{"formula": "K2BaSi4", "sg": "Ima2, #46", "xc": "HSE03", "calculated band gap [eV]": 1.50}